| compound | space group | theory | result |
|---|---|---|---|
| Ba₄MnCu₄Al | P2₁/m, no. 11 | r2SCAN+rVV10 | crystal density 4.80 g/cm³; ΔE vs. competing phases 59 meV/atom; E_coh per atom 3.31 eV per atom; DOS at EF 0.65 per eV per atom |
| AcTaO₄ | Cmc2₁, no. 36 | r²SCAN | crystal density 9.18 g/cm³; ΔE vs. competing phases -86 meV/atom; E_coh per atom 7.34 eV per atom |